Crystal	Space group	Method	Result
LaMgPtIn$_{3}$	Cmcm	r2SCAN meta-GGA	volume 23.9 Å³ per atom
CaCo$_{4}$O$_{5}$	Pbcn	r²SCANh	net moment 0.00 μB per atom
thallium bismuth diselenide	R-3m	r²SCAN+rVV10	density 8.05 g/cm³; energy above competing phases -61 meV/atom; cohesive energy 3.08 eV/atom
BaLuCuSe3	Cmcm	HSEsol	computed band gap 1.65 eV